When an O vacancy with added N near the interface of SiO2 on Si3N4 (0.2 Å into the amorphous Si3N4 from interface 1) is calculated with TASK (remark: one site in one model; the glass itself may hold the carrier; the same calculation in HSE06 missed its lab check), the defect level (0/-1) above EV of a-Si₃N₄ is 0.72 eV.